First-principles data

compound & symmetry & system & functional & remark & result \\
\hline
zinc blende GaAs & F-43m & Ag$_\text{Ga}$, net charge -2 e & r²SCAN & - & on-site force constant of Ag (in any direction) 6.1 eV/Å² \\
the gas-phase ligand exchange WBr5 + Si2H6 → WHBr4 + SiH3SiH2Br & - & - & ωB97M-V//ωB97X-D3(BJ) & not checked against measurements; strong spin-orbit coupling is left out & reaction enthalpy at 298 K -15.2 kJ/mol; Gibbs energy of reaction at 100 °C and 1 bar -24.4 kJ/mol; Gibbs energy of reaction at 200 °C and 1 bar -26.4 kJ/mol; Gibbs energy of reaction at 300 °C and 1 bar -28.4 kJ/mol; Gibbs energy of reaction at 400 °C and 1 bar -30.3 kJ/mol \\
layered hexagonal (held flat) AlN with Ca on 8.33% of the cation sites and Zr on 8.33% of the cation sites & - & stress-free, one quasi-random Al40Ca4Zr4N48 cell & HSE06 on r2SCAN+rVV10 geometries & this method missed its lab check & theoretical band gap (counting any defect levels) 2.87 eV \\
the gas-phase dissociative electron attachment e⁻ + NiF(dmap) → NiF⁻ + dmap & - & dmap: 1-dimethylamino-2-propoxo & r2SCAN-D4//ωB97X-D3(BJ) & not checked against measurements; a ground state's spin is unsure & thermochemical threshold energy at 0 K 3.04 eV \\